First-principles data

According to r²SCAN, Ba2CaZrH2O4 (P4/mmm) has a formation energy per atom of -2.57 eV atom⁻¹.
At the GGA-PBEsol level, ThPdSiO (P4/nmm) shows a formation energy per atom of -1.96 eV atom⁻¹.
At the r²SCAN level, EuAl4 (I4/mmm) shows a formation energy per atom of -0.32 eV atom⁻¹.
At the r2SCAN+rVV10 level, Na2Si2Se5 (Cmcm) shows a formation energy per atom of -0.85 eV atom⁻¹.
According to r²SCAN, Ca6MnCu22 (Fm-3m) has a formation energy per atom of -0.08 eV atom⁻¹.
At the r2SCAN+rVV10 level, RbScW2O8 (rubidium scandium double tungstate) (P2/c) shows a formation energy per atom of -2.72 eV atom⁻¹.
According to r²SCAN, Ti10O19 (C2/m) has a formation energy per atom of -3.27 eV atom⁻¹. When Ti10O19 (phase not stated) is measured, the formation enthalpy is -8967.7 kJ/mol (298 K).
At the r2SCAN+rVV10 level, LiBiSe2 (Fd-3m) shows a formation energy per atom of -0.83 eV atom⁻¹.
According to r²SCAN, Hf3Sn2C2 (R-3m) has a formation energy per atom of -0.66 eV atom⁻¹.
At the r²SCAN level, MgSc8In22TcS48 (R3) shows a formation energy per atom of -1.09 eV atom⁻¹.
At the r2SCAN+rVV10 level, Sc4Hf3S12 (C2/m) shows a formation energy per atom of -1.99 eV atom⁻¹.
At the r²SCAN level, B2O3 (boron oxide) (R-3c) shows a formation energy per atom of -2.51 eV atom⁻¹. Experiment gives B2O3 (amorphous, vitreous) a formation enthalpy of -1252.2 kJ/mol (298 K).
At the r²SCAN level, Zr4Au2C3 (P-3m1) shows a formation energy per atom of -0.82 eV atom⁻¹.
According to r²SCAN, ScWC2 (Fd-3m) has a formation energy per atom of -0.48 eV atom⁻¹.
According to r2SCAN+rVV10, Tl2ThTe3 (C2/m) has a formation energy per atom of -0.93 eV atom⁻¹.
According to r²SCAN, Hf11Sn2N10 (P-6m2) has a formation energy per atom of -1.65 eV atom⁻¹.
At the r²SCAN level, Ti2V3Tc4 (P-3m1) shows a formation energy per atom of -0.43 eV atom⁻¹.
At the r²SCAN level, ScAlO3 (scandium aluminate) (C2/m) shows a formation energy per atom of -3.55 eV atom⁻¹.
At the r²SCAN level, NaSr3SiS3 (P-42m) shows a formation energy per atom of -1.82 eV atom⁻¹.
At the r2SCAN+rVV10 level, Ba3BiO5 (P4/m) shows a formation energy per atom of -2.38 eV atom⁻¹.
At the HSE06+D3 level, BiTi6S13Cl (R3) shows a formation energy per atom of -1.26 eV atom⁻¹.
At the r²SCAN level, GdMg11FeSi11O36 (Pm) shows a formation energy per atom of -2.77 eV atom⁻¹.
According to r2SCAN+rVV10, Tm2Pt2O7 (Fd-3m) has a formation energy per atom of -2.35 eV atom⁻¹.
At the PBE0 level, RbV4O10 (P-1) shows a formation energy per atom of -2.46 eV atom⁻¹.